CuRbS₂Zn (space group I-4m2, tetragonal) by r2SCAN meta-GGA => density 4.41 g/cm³, energy above competing phases 24 meV/atom, cohesive energy 3.32 eV/atom [experiment: CuRbS2Zn (tetragonal): density 4.34 g/cm³ (calculated from X-ray cell)]
K4PdP2Br2 (space group Cmcm) by r²SCAN+rVV10 => density 3.12 g/cm³, cohesive energy 3.19 eV/atom
Mg3Ni5Ga2H3 (space group P4/mmm) by r2SCAN meta-GGA => density 6.16 g/cm³, energy above competing phases 45 meV/atom, cohesive energy 3.44 eV/atom, states at Fermi level 0.29 per eV per atom
Li₃MgNi₂O₆ (space group C2/m, monoclinic) by r²SCAN+U => density 4.34 g/cm³, energy above competing phases 44 meV/atom, states at Fermi level 0.27 per eV per atom
Be₃Co₄P (space group P4/mmm, tetragonal) by r2SCAN meta-GGA => density 6.99 g/cm³, energy above competing phases -21 meV/atom, cohesive energy 4.59 eV/atom, states at Fermi level 0.19 per eV per atom
Sr3Pt3Bi4 (space group I-43d) by r2SCAN meta-GGA => density 10.05 g/cm³, energy above competing phases 71 meV/atom, cohesive energy 3.88 eV/atom, states at Fermi level 0.70 per eV per atom
BaZnSb2 (space group I4/mmm) by r²SCAN+rVV10 => density 6.23 g/cm³, energy above competing phases 7 meV/atom, cohesive energy 3.12 eV/atom, states at Fermi level 0.13 per eV per atom [experiment: density 6.12 g/cm³ (SrZnBi2 type, single crystal, X-ray density, X-ray diffraction)]
BeCu₂Se₄Si (space group Pmn2₁, orthorhombic) by r2SCAN meta-GGA => density 5.06 g/cm³, energy above competing phases 25 meV/atom, cohesive energy 3.79 eV/atom